Computed values

Calculations on the reaction O-H* + O-BCl2* → (O)2BCl* + HCl (later ligand exchange; following O-H* + BCl3 → O-BCl2* + HCl; the grafted B is bonded to two O of the surface) on hydroxylated monoclinic HfO2 (001) with a bridging OH density of 7.6 nm⁻² (cell area 1.06 nm²) with r2SCAN+rVV10 (remark: the saddle covers only part of the step; so low a frequency is only rough) yield a lower bound for the imaginary frequency ν‡ at the saddle point of 89 1/cm.